3R-silver aluminate by HSE06@PBE => computed smallest valence-to-conduction band gap at the same k-point 4.242 eV